Relaxed structures from a DFT study of randomly placed Nb atoms on Ir sites in Ir (Fm-3m); 2.9 per 100 lattice sites

They can include metastable forms, forms that only their symmetry keeps from distorting, and reference structures, such as a clean host or a free molecule. Many lattices were held, and may come from another functional. Learned potentials proposed many of the starting structures, and made any amorphous part.

A periodic cell (202 Ir and 6 Nb atoms), relaxed in PBEsol with the lattice free:
208
Lattice="3.8449 -9.6051 9.6066 3.841 -7.686 -11.528 13.4439 5.7606 0.0027" pbc="T T T"
Ir 5.788 -7.671 -9.608
Ir 7.669 -5.763 -9.581
Ir 11.542 -5.752 -9.602
Ir 9.61 -3.839 -9.603
Ir 13.437 -3.837 -9.606
Ir 17.281 -3.843 -9.586
Ir 15.367 -1.931 -9.603
Ir 5.747 -9.608 -7.673
Ir 9.612 -9.607 -7.675
Ir 3.825 -7.688 -7.668
Ir 7.686 -7.689 -7.68
Ir 11.541 -7.687 -7.667
Ir 5.783 -5.764 -7.698
Ir 9.607 -5.765 -7.684
Ir 13.442 -5.768 -7.68
Ir 17.29 -5.777 -7.68
Ir 15.367 -3.863 -7.693
Ir 7.686 -3.824 -7.667
Ir 11.527 -3.842 -7.687
Ir 13.446 -1.924 -7.681
Ir 15.359 -0.005 -7.677
Ir 9.602 -11.531 -5.764
Ir 7.684 -9.605 -5.769
Ir 5.76 -7.692 -5.765
Ir 9.603 -7.689 -5.763
Ir 13.447 -7.685 -5.761
Ir 17.286 -7.684 -5.766
Ir 3.849 -5.781 -5.79
Ir 15.366 -5.766 -5.761
Ir 5.756 -3.843 -5.762
Ir 9.609 -3.847 -5.767
Ir 13.444 -3.848 -5.768
Ir 7.704 -1.937 -5.803
Ir 11.524 -1.923 -5.763
Ir 13.435 -0.002 -5.763
Ir 5.783 -11.535 -5.744
Ir 11.55 -9.606 -5.743
Ir 11.504 -5.768 -5.745
Ir 7.678 -5.748 -5.745
Ir 17.267 -3.847 -5.736
Ir 15.363 -1.907 -5.744
Ir 3.853 -3.845 -3.856
Ir 7.7 -0.001 -3.874
Ir 9.608 -13.446 -3.842
Ir 7.684 -11.525 -3.847
Ir 11.508 -11.509 -3.837
Ir 15.371 -11.529 -3.84
Ir 5.781 -9.629 -3.844
Ir 9.607 -9.609 -3.845
Ir 13.448 -9.611 -3.838
Ir 17.288 -9.607 -3.837
Ir 3.851 -7.684 -3.836
Ir 7.685 -7.691 -3.848
Ir 11.527 -7.69 -3.835
Ir 15.363 -7.689 -3.846
Ir 19.203 -7.691 -3.836
Ir 5.761 -5.763 -3.845
Ir 9.606 -5.769 -3.841
Ir 13.446 -5.767 -3.846
Ir 17.285 -5.772 -3.839
Ir 11.505 -3.868 -3.843
Ir 7.68 -3.844 -3.84
Ir 15.365 -3.844 -3.842
Ir 5.793 -1.905 -3.848
Ir 9.603 -1.925 -3.844
Ir 13.44 -1.934 -3.847
Ir 11.525 -0.007 -3.839
Nb 15.357 -0.009 -3.848
Ir 13.436 1.92 -3.84
Nb 3.841 -1.981 -1.96
Ir 9.586 -15.352 -1.92
Ir 7.664 -13.416 -1.917
Ir 11.528 -13.444 -1.922
Ir 15.392 -13.416 -1.921
Ir 5.758 -11.527 -1.918
Ir 9.602 -11.53 -1.921
Ir 13.445 -11.532 -1.921
Ir 17.297 -11.525 -1.921
Ir 7.687 -9.608 -1.92
Ir 11.523 -9.604 -1.913
Ir 15.364 -9.606 -1.923
Ir 19.209 -9.609 -1.911
Ir 5.767 -7.686 -1.923
Ir 9.607 -7.69 -1.92
Ir 13.445 -7.686 -1.919
Ir 17.283 -7.69 -1.916
Ir 3.844 -5.782 -1.938
Ir 7.703 -5.794 -1.925
Ir 11.528 -5.769 -1.919
Ir 15.365 -5.764 -1.922
Ir 5.775 -3.851 -1.917
Ir 13.452 -3.852 -1.924
Ir 1.917 -3.844 -1.92
Ir 9.599 -3.845 -1.918
Ir 17.29 -3.845 -1.92
Ir 11.539 -1.968 -1.939
Ir 7.696 -1.918 -1.936
Ir 15.357 -1.923 -1.916
Ir 5.757 -0.013 -1.928
Ir 9.605 -0.009 -1.92
Ir 13.413 -0.027 -1.918
Ir 11.522 1.916 -1.922
Ir 13.427 3.842 -1.937
Ir 7.669 -15.352 0.006
Ir 9.602 -13.441 0.003
Ir 7.683 -11.522 0.005
Ir 11.526 -11.531 0.001
Ir 15.351 -11.487 0.02
Ir 5.764 -9.602 -0.006
Ir 9.607 -9.611 0.003
Ir 13.44 -9.604 0.001
Ir 17.292 -9.609 0.006
Ir 3.846 -7.677 -0.006
Ir 7.69 -7.694 -0.001
Ir 11.527 -7.686 0.001
Ir 15.364 -7.685 -0.004
Ir 19.204 -7.686 0.015
Ir 5.783 -5.765 0.018
Ir 9.612 -5.763 -0.002
Ir 13.449 -5.767 0.003
Ir 17.289 -5.77 -0.003
Ir 3.835 -3.853 -0.006
Ir 7.694 -3.86 0.002
Ir 15.369 -3.867 0.014
Ir 11.524 -3.845 -0.001
Ir 1.927 -1.902 0.017
Ir 5.758 -1.923 0.002
Ir 9.589 -1.925 0.002
Ir 13.444 -1.932 0.001
Ir 0.01 0 0.003
Ir 7.671 -0.005 0.008
Ir 11.497 -0.012 0.02
Ir 15.359 -0.006 -0.001
Nb 3.848 0.113 0.002
Ir 5.785 1.949 0.023
Ir 9.601 1.922 0.001
Ir 13.429 1.898 -0.005
Ir 11.539 3.844 -0.005
Ir 7.685 -13.449 1.927
Ir 5.761 -11.5 1.906
Ir 9.6 -11.528 1.927
Ir 13.45 -11.527 1.923
Ir 7.689 -9.604 1.923
Ir 11.523 -9.6 1.923
Ir 15.345 -9.601 1.906
Ir 5.763 -7.686 1.919
Ir 9.613 -7.684 1.922
Ir 13.443 -7.68 1.924
Ir 17.287 -7.688 1.922
Ir 3.836 -5.781 1.935
Ir 7.706 -5.787 1.916
Ir 11.53 -5.764 1.923
Ir 15.369 -5.766 1.92
Ir 5.77 -3.851 1.921
Ir 1.907 -3.848 1.913
Ir 9.609 -3.842 1.922
Ir 13.447 -3.845 1.925
Ir 17.287 -3.84 1.919
Ir 11.521 -1.924 1.921
Ir 15.381 -1.946 1.918
Ir 5.767 -0.005 1.925
Ir 9.59 -0.007 1.924
Ir 13.426 -0.031 1.919
Nb 11.53 1.922 1.939
Nb 3.838 -1.977 1.963
Ir 7.674 -1.958 1.956
Ir 5.766 -13.447 3.837
Ir 7.686 -11.523 3.845
Ir 5.766 -9.61 3.846
Ir 9.608 -9.602 3.845
Ir 13.456 -9.6 3.842
Ir 3.848 -7.682 3.843
Ir 7.668 -7.67 3.811
Ir 11.527 -7.681 3.847
Ir 15.383 -7.686 3.82
Ir 5.76 -5.763 3.846
Ir 9.61 -5.763 3.842
Ir 13.446 -5.764 3.847
Ir 17.271 -5.769 3.82
Ir 3.834 -3.849 3.847
Ir 7.686 -3.849 3.847
Ir 11.526 -3.823 3.826
Ir 15.362 -3.846 3.845
Ir 9.602 -1.924 3.849
Ir 13.444 -1.919 3.843
Ir 15.365 -0.007 3.848
Ir 11.522 -0.004 3.852
Ir 7.685 -5.742 5.743
Ir 17.277 -3.84 5.739
Ir 5.751 -11.531 5.758
Ir 7.688 -9.607 5.763
Ir 5.775 -7.687 5.766
Ir 9.603 -7.683 5.76
Ir 13.457 -7.686 5.761
Ir 3.849 -5.789 5.787
Ir 11.53 -5.763 5.764
Ir 15.354 -5.741 5.771
Ir 9.608 -3.848 5.768
Ir 13.446 -3.845 5.766
Ir 11.528 -1.946 5.782
Ir 15.36 -1.917 5.76
Ir 5.768 -9.611 7.689
Ir 3.833 -7.665 7.693
Ir 7.694 -7.685 7.683
Nb 11.531 -7.676 7.675
Ir 9.601 -5.758 7.684
Ir 13.452 -5.761 7.687
Ir 15.395 -3.8 7.672

A periodic cell (202 Ir and 6 Nb atoms), relaxed in PBEsol with the lattice free:
208
Lattice="3.8397 -7.6855 -11.529 -11.5261 3.8418 -7.6879 7.6831 11.5274 -3.8412" pbc="T T T"
Ir -1.944 3.861 -21.137
Ir -0.004 5.763 -21.133
Ir -5.788 -1.905 -19.217
Ir -3.843 -0.002 -19.211
Ir -1.94 1.925 -19.198
Ir -3.849 3.838 -19.212
Ir -0.001 3.839 -19.22
Ir -1.923 5.758 -19.219
Ir 1.898 5.778 -19.175
Ir -0.007 7.687 -19.212
Ir -5.77 -3.845 -17.295
Ir -7.692 -1.926 -17.293
Ir -3.848 -1.925 -17.287
Ir -5.769 -0.001 -17.292
Ir -1.947 -0.004 -17.263
Ir -3.842 1.918 -17.293
Ir -0.006 1.919 -17.3
Ir 3.844 1.919 -17.292
Ir -1.922 3.842 -17.297
Ir 1.917 3.837 -17.292
Ir 5.755 3.84 -17.293
Ir -3.85 5.762 -17.299
Ir -0.006 5.762 -17.294
Ir 3.843 5.767 -17.29
Ir -1.947 7.686 -17.313
Ir 1.917 7.684 -17.292
Ir -0.008 9.607 -17.295
Ir -3.844 -3.859 -15.386
Ir -0.002 -3.839 -15.365
Ir -5.769 -1.925 -15.374
Ir 1.922 -1.924 -15.376
Ir -7.708 -0.001 -15.398
Ir -3.85 -0.001 -15.372
Ir 0.021 0 -15.395
Ir 3.841 -0.004 -15.372
Ir -5.764 1.921 -15.382
Ir -1.922 1.92 -15.372
Ir 1.919 1.925 -15.372
Ir 5.761 1.922 -15.369
Ir -0.002 3.839 -15.37
Ir 3.841 3.841 -15.371
Ir 7.685 3.841 -15.37
Ir -3.85 3.863 -15.4
Ir -1.921 5.747 -15.396
Ir 1.918 5.76 -15.375
Ir 5.763 5.761 -15.37
Ir -3.842 7.686 -15.375
Ir -0.026 7.667 -15.373
Ir 3.839 7.691 -15.371
Ir -1.92 9.606 -15.37
Ir 1.923 9.588 -15.426
Ir -1.925 -1.903 -15.348
Ir -1.907 -3.844 -13.474
Ir 1.924 -3.84 -13.453
Ir -3.843 -1.923 -13.455
Ir -5.764 0.022 -13.478
Ir -1.918 -0.004 -13.454
Ir 1.917 -0.001 -13.454
Ir -7.667 1.906 -13.454
Ir -3.844 1.926 -13.454
Ir 0.002 1.926 -13.451
Ir 3.841 1.923 -13.454
Ir -5.766 3.843 -13.454
Ir -1.944 3.815 -13.476
Ir 1.922 3.847 -13.452
Ir -3.839 5.761 -13.453
Ir 3.851 5.763 -13.458
Ir 7.677 5.762 -13.45
Ir -5.781 7.681 -13.468
Nb 1.923 7.682 -13.453
Ir 5.754 7.681 -13.453
Ir -3.858 9.599 -13.457
Ir 0.004 9.616 -13.473
Ir -1.937 11.551 -13.458
Ir -0.022 -5.765 -13.431
Ir 0.003 -1.924 -13.45
Ir 3.845 -1.902 -13.433
Ir -9.6 0 -13.449
Ir 5.763 0 -13.449
Ir 7.677 1.92 -13.441
Ir 5.785 3.822 -13.448
Ir 9.599 3.843 -13.445
Ir -0.008 5.76 -13.449
Ir -1.922 7.677 -13.45
Ir -9.617 1.945 -11.568
Ir -5.782 5.763 -11.551
Nb -1.933 9.657 -11.583
Ir 1.918 -5.766 -11.533
Ir 0.017 -3.863 -11.528
Ir 3.842 -3.842 -11.531
Ir -1.92 -1.925 -11.529
Ir 1.919 -1.922 -11.532
Ir 5.762 -1.922 -11.526
Ir -7.684 -0.001 -11.536
Nb -3.839 -0.002 -11.538
Ir 0 0.002 -11.53
Ir 3.84 -0.003 -11.534
Ir -5.768 1.914 -11.526
Ir -1.9 1.925 -11.549
Ir 1.921 1.922 -11.529
Ir 5.755 1.921 -11.531
Ir -3.848 3.842 -11.531
Ir 3.845 3.844 -11.536
Ir 7.683 3.841 -11.523
Ir -7.707 3.862 -11.535
Ir 0.023 3.862 -11.524
Ir 1.934 5.737 -11.526
Ir -1.927 5.756 -11.534
Ir 5.763 5.76 -11.53
Ir 9.593 5.769 -11.531
Ir -3.829 7.69 -11.527
Ir -0.013 7.682 -11.518
Ir 3.837 7.666 -11.51
Ir 7.673 7.69 -11.532
Ir -5.754 9.603 -11.522
Ir 1.908 9.611 -11.532
Ir -3.856 11.538 -11.525
Ir -0.007 11.533 -11.508
Ir -1.923 13.446 -11.522
Ir 1.921 -3.844 -9.609
Ir -3.83 -1.92 -9.598
Ir -0.004 -1.943 -9.634
Ir 3.837 -1.917 -9.608
Ir -5.776 -0.019 -9.609
Ir -1.901 0.017 -9.606
Ir 1.916 -0.001 -9.609
Ir 5.754 -0.001 -9.608
Ir -7.695 1.923 -9.62
Ir -3.844 1.936 -9.634
Ir -0.006 1.923 -9.603
Ir 3.861 1.912 -9.63
Ir -9.608 3.842 -9.605
Ir -5.785 3.821 -9.609
Ir -1.922 3.85 -9.608
Ir 1.948 3.796 -9.584
Ir 5.761 3.841 -9.613
Ir -7.664 5.766 -9.587
Ir -3.857 5.75 -9.606
Ir 0.017 5.778 -9.624
Ir 3.839 5.76 -9.607
Ir 7.682 5.765 -9.605
Nb -1.933 7.631 -9.55
Ir -5.757 7.683 -9.609
Ir 1.917 7.693 -9.611
Ir 5.782 7.692 -9.588
Ir -7.679 9.603 -9.606
Ir -3.838 9.606 -9.611
Ir -0.012 9.602 -9.603
Ir 3.812 9.588 -9.609
Ir -1.923 11.525 -9.602
Ir 1.936 11.552 -9.582
Ir -0.004 13.45 -9.596
Ir -1.902 -1.937 -7.689
Ir 1.918 -1.92 -7.691
Ir -3.84 -0.006 -7.694
Ir 0.013 -0.002 -7.669
Ir 3.842 -0.003 -7.687
Nb -5.753 1.927 -7.683
Ir -1.928 1.926 -7.686
Ir 1.924 1.918 -7.686
Ir 5.757 1.923 -7.688
Ir -7.693 3.84 -7.682
Ir -0.004 3.842 -7.688
Ir 3.843 3.843 -7.683
Ir -3.839 3.861 -7.666
Ir -5.769 5.76 -7.687
Ir -1.898 5.775 -7.672
Ir 1.918 5.759 -7.686
Ir 5.741 5.759 -7.706
Ir -3.856 7.686 -7.683
Ir 0.007 7.679 -7.675
Ir 3.842 7.68 -7.688
Ir 7.679 7.69 -7.687
Ir -1.922 9.613 -7.685
Ir 5.763 9.611 -7.683
Ir -0.006 11.524 -7.684
Ir 3.85 11.527 -7.681
Ir 1.931 9.58 -7.649
Ir 0.002 -1.917 -5.765
Ir -1.928 -0.006 -5.768
Ir 1.919 0.002 -5.772
Ir -3.832 1.92 -5.761
Nb -0.001 1.924 -5.762
Ir 3.835 1.922 -5.769
Ir 1.922 3.848 -5.766
Ir -5.76 3.85 -5.76
Ir -3.866 5.782 -5.766
Ir 0.006 5.754 -5.755
Ir 3.867 5.781 -5.759
Ir -1.92 7.685 -5.765
Ir 5.764 7.684 -5.762
Ir 3.846 9.611 -5.764
Ir 5.767 11.529 -5.766
Ir -1.929 3.823 -5.732
Ir 1.947 7.679 -5.738
Ir 7.681 9.594 -5.745
Ir -0.002 0.002 -3.84
Ir -5.758 1.916 -3.846
Ir -1.901 1.921 -3.814
Ir 1.928 1.921 -3.839
Ir 0.01 3.844 -3.834
Ir 3.844 3.845 -3.841
Ir 1.926 5.764 -3.842
Ir 3.846 7.685 -3.838
Ir 5.74 9.63 -3.84
Ir 0.001 1.923 -1.923
Ir 1.925 3.843 -1.917
Ir -0.002 0 -0.001

A periodic cell (202 Ir and 6 Nb atoms), relaxed in PBEsol with the lattice free:
208
Lattice="0.0034 11.5182 -7.6808 0.001 -7.6782 -11.52 -15.3804 -0.0025 0.0031" pbc="T T T"
Ir -11.56 1.898 -17.281
Ir -7.658 1.939 -17.279
Ir -3.822 1.894 -17.28
Ir -0.015 1.936 -17.279
Ir -13.458 3.828 -17.285
Ir -9.612 3.834 -17.279
Ir -5.755 3.835 -17.285
Nb -1.919 3.837 -17.285
Ir -9.61 -1.92 -15.355
Ir -11.534 -0.004 -15.352
Ir -7.687 0 -15.357
Ir -3.839 -0.001 -15.359
Ir 0.004 -0.001 -15.363
Ir -13.458 1.926 -15.356
Ir -9.61 1.902 -15.381
Ir -5.76 1.924 -15.357
Ir -1.921 1.92 -15.356
Ir -11.535 3.838 -15.359
Ir -7.682 3.841 -15.354
Ir -3.842 3.842 -15.357
Ir 0.001 3.84 -15.357
Ir -13.489 5.741 -15.377
Ir -9.629 5.739 -15.356
Ir -5.723 5.749 -15.375
Ir -1.902 5.745 -15.356
Ir -13.459 -1.924 -15.348
Ir -1.919 -3.82 -13.466
Ir -13.461 -3.844 -13.44
Ir -9.611 -3.84 -13.437
Ir -5.761 -3.846 -13.434
Ir -11.533 -1.92 -13.433
Ir -7.665 -1.899 -13.431
Ir -3.847 -1.922 -13.434
Ir -0.011 -1.918 -13.422
Ir -13.458 0.003 -13.45
Ir -9.614 0.002 -13.439
Ir -5.755 0.007 -13.444
Ir -1.922 -0.014 -13.428
Ir -11.534 1.937 -13.426
Ir -7.689 1.895 -13.425
Ir -3.836 1.922 -13.448
Ir 0.002 1.915 -13.449
Ir -13.442 3.834 -13.416
Ir -9.608 3.838 -13.443
Ir -5.784 3.841 -13.423
Ir -1.916 3.837 -13.439
Ir -15.374 5.758 -13.435
Ir -11.559 5.764 -13.422
Ir -7.683 5.763 -13.441
Ir -3.823 5.765 -13.415
Ir -5.758 7.669 -13.438
Ir -13.458 -5.759 -11.512
Ir -9.611 -5.775 -11.536
Ir -5.76 -5.773 -11.54
Ir -1.926 -5.75 -11.514
Ir -11.534 -3.844 -11.521
Ir -7.689 -3.839 -11.516
Ir -3.841 -3.846 -11.518
Ir 0.002 -3.848 -11.519
Ir -13.477 -1.921 -11.544
Ir -9.63 -1.924 -11.541
Ir -5.747 -1.922 -11.539
Ir -1.9 -1.916 -11.539
Ir -15.376 0.004 -11.516
Ir -11.534 0.005 -11.521
Ir -7.689 0 -11.511
Ir -3.843 0.005 -11.518
Ir -13.477 1.896 -11.514
Ir -9.607 1.937 -11.532
Ir -5.744 1.914 -11.532
Ir -1.919 1.919 -11.519
Ir -15.375 3.832 -11.521
Ir -11.537 3.834 -11.516
Ir -7.686 3.832 -11.523
Ir -3.84 3.835 -11.524
Ir -5.768 5.743 -11.505
Ir -13.45 5.76 -11.516
Nb -9.61 5.756 -11.514
Ir -1.92 5.759 -11.527
Ir -15.371 7.675 -11.516
Ir -11.541 7.68 -11.513
Ir -7.679 7.685 -11.52
Ir -3.845 7.68 -11.519
Ir -11.537 -5.761 -9.594
Nb -7.686 -5.763 -9.598
Ir -3.852 -5.759 -9.599
Ir 0.002 -5.757 -9.604
Ir -13.435 -3.822 -9.599
Ir -9.625 -3.841 -9.611
Ir -5.77 -3.815 -9.61
Ir -1.924 -3.837 -9.603
Ir -11.556 -1.904 -9.6
Ir -7.684 -1.928 -9.609
Ir -3.821 -1.906 -9.606
Ir 0.002 -1.925 -9.6
Ir -13.459 -0.006 -9.595
Ir -9.609 -0.006 -9.599
Ir -5.764 -0.001 -9.598
Ir -1.921 -0.001 -9.597
Ir -11.533 1.898 -9.62
Ir -7.69 1.919 -9.593
Ir -3.839 1.915 -9.6
Ir 0.002 1.916 -9.599
Ir -13.456 3.841 -9.598
Ir -9.609 3.831 -9.603
Ir -5.764 3.834 -9.601
Ir -1.92 3.839 -9.602
Ir -11.536 5.752 -9.59
Ir -7.663 5.751 -9.611
Ir -3.842 5.754 -9.596
Ir -0.011 5.756 -9.628
Ir -13.458 7.673 -9.591
Ir -9.612 7.673 -9.597
Ir -5.759 7.677 -9.599
Ir -1.92 7.655 -9.612
Ir -11.531 9.614 -9.62
Ir -7.688 9.574 -9.622
Ir -3.839 9.602 -9.595
Ir 0.001 9.596 -9.592
Ir -11.536 -3.843 -7.677
Ir -7.69 -3.85 -7.654
Ir -3.838 -3.838 -7.68
Ir -0.004 -3.837 -7.68
Ir -13.455 -1.922 -7.671
Nb -9.602 -1.913 -7.683
Nb -5.777 -1.919 -7.67
Ir -1.922 -1.92 -7.675
Ir -11.54 0.005 -7.677
Ir -7.684 0.007 -7.68
Ir -3.842 0 -7.677
Ir 0.002 0.001 -7.68
Ir -13.475 1.94 -7.68
Ir -9.633 1.914 -7.657
Ir -5.743 1.941 -7.684
Ir -1.902 1.938 -7.682
Ir -11.531 3.829 -7.68
Ir -7.69 3.831 -7.678
Ir -3.839 3.833 -7.679
Ir 0.002 3.838 -7.68
Ir -13.481 5.748 -7.662
Ir -9.608 5.757 -7.682
Ir -5.746 5.756 -7.66
Ir -1.917 5.755 -7.678
Ir -11.531 7.679 -7.689
Ir -7.69 7.676 -7.686
Ir -3.838 7.68 -7.682
Ir 0.003 7.681 -7.679
Ir -13.459 9.589 -7.689
Ir -9.61 9.61 -7.659
Ir -5.762 9.592 -7.684
Ir -1.921 9.593 -7.693
Ir -11.54 11.512 -7.676
Ir -13.46 -3.84 -5.759
Ir -9.618 -3.837 -5.757
Ir -11.541 -1.924 -5.756
Ir -3.841 -1.914 -5.758
Ir 0.001 -1.915 -5.762
Ir -13.459 0.006 -5.76
Ir -5.765 0.007 -5.756
Ir -1.923 0.004 -5.762
Ir -7.665 1.902 -5.757
Ir -3.841 1.922 -5.755
Ir -13.459 3.835 -5.754
Ir -9.603 3.836 -5.759
Ir -5.767 3.836 -5.754
Ir -1.917 3.842 -5.756
Ir -15.374 5.768 -5.763
Nb -11.534 5.758 -5.765
Ir -7.692 5.755 -5.762
Ir -3.842 5.763 -5.762
Ir -13.439 7.66 -5.757
Ir -9.608 7.682 -5.762
Ir -5.788 7.663 -5.759
Ir -1.917 7.679 -5.758
Ir -1.922 -3.814 -5.739
Ir -7.687 -1.906 -5.733
Ir -9.615 0.009 -5.749
Ir -11.54 1.917 -5.749
Ir -0.021 1.904 -5.749
Ir -13.501 -1.905 -3.823
Ir -9.636 -1.92 -3.824
Ir -5.722 -1.904 -3.823
Ir -1.902 -1.92 -3.816
Ir -11.539 -0.002 -3.843
Ir -7.689 -0.005 -3.836
Ir -3.84 0.002 -3.838
Ir -0.002 0.007 -3.834
Ir -13.457 1.921 -3.839
Ir -9.611 1.939 -3.82
Ir -5.766 1.939 -3.819
Ir -1.924 1.914 -3.835
Ir -15.376 3.844 -3.845
Ir -11.537 3.84 -3.839
Ir -7.69 3.844 -3.834
Ir -3.842 3.848 -3.844
Ir -5.764 5.759 -3.841
Ir -1.917 5.763 -3.845
Ir -13.445 -0.001 -1.932
Ir -9.61 -0.005 -1.917
Ir -5.787 0.003 -1.935
Ir -1.919 0.001 -1.914
Ir -11.558 1.901 -1.917
Ir -7.694 1.923 -1.919
Ir -3.817 1.92 -1.938
Ir -0.001 1.924 -1.922
Ir -15.379 0 -0.003
Ir -7.685 -0.004 -0.003
Ir -3.846 0 -0.005
